Simulation summary

- gaseous Ru(CO)(CNMe), name: carbonyl(methyl isocyanide)ruthenium: G0W0@ωB97X-D3(BJ)//ωB97X-D3(BJ) (remark: not checked against measurements; a ground state's spin is unsure) ionisation energy of occupied level 13, counted from the highest, degenerate levels grouped 24.1 eV, ionisation energy of occupied level 14, counted from the highest, degenerate levels grouped 29.0 eV, ionisation energy of occupied level 15, counted from the highest, degenerate levels grouped 33.0 eV
- gaseous CuCp(SMe2), name: (cyclopentadienyl)(dimethyl sulfide)copper: G0W0@ωB97X-D3(BJ)//ωB97X-D3(BJ) (remark: not checked against measurements) ionisation energy of occupied level 13, counted from the highest, degenerate levels grouped 16.0 eV, ionisation energy of occupied level 14, counted from the highest, degenerate levels grouped 16.6 eV, ionisation energy of occupied level 15, counted from the highest, degenerate levels grouped 17.1 eV, ionisation energy of occupied level 16, counted from the highest, degenerate levels grouped 20.5 eV, ionisation energy of occupied level 17, counted from the highest, degenerate levels grouped 21.5 eV, ionisation energy of occupied level 18, counted from the highest, degenerate levels grouped 23.5 eV
- gaseous CoCl2(NH2), name: amidodichlorocobalt: G0W0@ωB97X-D3(BJ)//ωB97X-D3(BJ) (remark: not checked against measurements) ionisation energy of occupied level 13, counted from the highest, degenerate levels grouped 12.7 eV, ionisation energy of occupied level 14, counted from the highest, degenerate levels grouped 13.3 eV, ionisation energy of occupied level 15, counted from the highest, degenerate levels grouped 13.3 eV, ionisation energy of occupied level 16, counted from the highest, degenerate levels grouped 14.6 eV, ionisation energy of occupied level 17, counted from the highest, degenerate levels grouped 15.1 eV, ionisation energy of occupied level 18, counted from the highest, degenerate levels grouped 15.1 eV
- gaseous As(iPr)Cl2, name: dichloro(isopropyl)arsine: G0W0@ωB97X-D3(BJ)//ωB97X-D3(BJ) (remark: not checked against measurements) ionisation energy of occupied level 13, counted from the highest, degenerate levels grouped 20.5 eV, ionisation energy of occupied level 14, counted from the highest, degenerate levels grouped 22.8 eV, ionisation energy of occupied level 15, counted from the highest, degenerate levels grouped 24.8 eV, ionisation energy of occupied level 16, counted from the highest, degenerate levels grouped 25.1 eV, ionisation energy of occupied level 17, counted from the highest, degenerate levels grouped 26.2 eV